DFT results

According to DFT-HSE06, W on Ga's site with added H near the interface of amorphous HfO2 on amorphous InGa3Zn2O8 (4.0 Å into the amorphous InGa3Zn2O8 from interface 1) (remark: one site in one model; includes a wider rearrangement of the stack; not checked against measurements) has a binding energy (positive if bound) relative to interstitial H 4.9 Å into the amorphous InGa₃Zn₂O₈, Fermi level at the VBM of amorphous InGa₃Zn₂O₈ of 0.10 eV, an E_b (positive if bound) vs. interstitial H 4.9 Å into amorphous InGa₃Zn₂O₈, E_F at mid-gap of amorphous InGa₃Zn₂O₈ of 0.10 eV and a binding energy (positive if bound) relative to interstitial H 4.9 Å into the amorphous InGa₃Zn₂O₈, Fermi level at the CBM of amorphous InGa₃Zn₂O₈ of 0.10 eV.